First-principles data

DD-PBE0 on HSE06 geometries gives the complex formed by an aluminum substitutional on magnesium and a hydrogen interstitial (Al(Mg)–Hᵢ) in magnesium oxide (charge +1, spin 1/2, about Cs symmetry, nucleus: Mg with 1 H at 1.87 Å and 6 O at 2.07 to 2.20 Å, 1.87 Å from the atom with the most spin, mean of 2 alike) (remark: this charge is never the stable one) a ²⁵Mg NQCC of -1.65 MHz and a site spin magnetisation (Voronoi-cell integration) of -0.001 electrons.
DD-PBE0 on HSE06 geometries gives the complex formed by a lanthanum substitutional on aluminum and a magnesium substitutional on aluminum (La(Al)–Mg(Al)) in alpha-aluminum oxide (charge 0, spin 1/2, about C1 symmetry, nucleus: Mg with 6 O at 1.89 to 2.27 Å, part of the defect, 2.27 Å from the atom with the most spin) (remark: the sign means little, as η is near 1) a ²⁵Mg NQCC of 8.77 MHz.